First-principles data

Si-terminated tetragonal MoSi2(112) with 2.4 (CH3)3CN per nm² preadsorbed plus adsorbed atomic H, slab cell with a surface area of 1.65 nm² by rev-vdW-DF2 -> smallest bond length between H of the adsorbate and Si of the surface 1.52 Å